| Formula | Space group | Theory | Net magnetic moment [μB/atom] |
|---|---|---|---|
| Lu4N3 | Pm-3m | DFT-r2SCAN | 0.00 |
| Y$_{3}$H$_{2}$S$_{3}$ | I4/mmm | r2SCAN+rVV10 | 0.00 |